First-principles data

## WCo$_{6}$Al$_{5}$ [Cmmm, #65], spins alternating (001) planes
DFT-r2SCAN results
electronic density of states near the Fermi level (within about 0.4 eV): 0.414 states/eV per atom
largest local magnetic moment (spin contribution): 0.891 μ_B

## MoTi$_{5}$ZrN$_{7}$ [R3m, #160]
DFT-r2SCAN results
electronic density of states near the Fermi level (within about 0.4 eV): 0.419 states/eV per atom

## Nb$_{10}$Pb$_{7}$ [P$\bar{3}$1m, #162]
DFT-HSE06 results
electronic density of states near the Fermi level (within about 0.4 eV): 0.473 states/eV per atom

## Y$_{4}$Si$_{3}$ [I$\bar{4}$3d, #220], at 1.5 GPa
DFT-r2SCAN results
electronic density of states near the Fermi level (within about 0.4 eV): 0.390 states/eV per atom

## Ni12Ag3Sn [P4/mmm]
TM results
electronic density of states near the Fermi level (within about 0.4 eV): 1.158 states/eV per atom
spin polarization P close to the Fermi level: -47.13 %
largest local magnetic moment (spin contribution): 0.553 μ_B

## BaCa2Zn11 [Immm], +2.25% shear strain between [001] and [100]
DFT-HSE06 results
electronic density of states near the Fermi level (within about 0.4 eV): 0.302 states/eV per atom
energy difference ΔE with respect to the unstrained lattice: 0.679 meV/atom
tangential stress: 0.492 GPa

## LaCoInGaBi [P$\bar{1}$, #2], P-1 order
DFT-PBEsol results
electronic density of states near the Fermi level (within about 0.4 eV): 0.541 states/eV per atom
energy relative to the Pmmm ordering: 74.93 meV/atom

## CrGa [I$\bar{4}$m2, #119]
optB88-vdW results
electronic density of states near the Fermi level (within about 0.4 eV): 1.074 states/eV per atom
largest local magnetic moment (spin contribution): 2.309 μ_B

## TiMo3S2Se4Te2 [P3m1]
rev-vdW-DF2 results
electronic density of states near the Fermi level (within about 0.4 eV): 0.327 states/eV per atom
spin polarization P close to the Fermi level: 2.90 %
largest local magnetic moment (spin contribution): 0.176 μ_B

## TiW$_{2}$Mo$_{4}$Al [R$\bar{3}$m, #166], R-3m order with 100% unlike pairs
DFT-r2SCAN results
electronic density of states near the Fermi level (within about 0.4 eV): 0.768 states/eV per atom

## WNbSeTe$_{3}$ [P3m1, #156]
SCAN+rVV10 results
electronic density of states near the Fermi level (within about 0.4 eV): 0.505 states/eV per atom

## Ti$_{10}$Zn$_{8}$AlGa [I4/mmm, #139]
WC results
electronic density of states near the Fermi level (within about 0.4 eV): 0.964 states/eV per atom